Computed values

compound; symmetry; theory; remark; mixing energy relative to RbH and CsH in the Fm-3m structure [meV/atom]
CsRbH2 (cesium rubidium hydride); No. 123; PW91; doubtful: it includes the strain energy of another functional's geometry; 10.81
CsRb3H4 (cesium rubidium hydride); No. 221; PBE; doubtful: it includes the strain energy of another functional's geometry; 8.640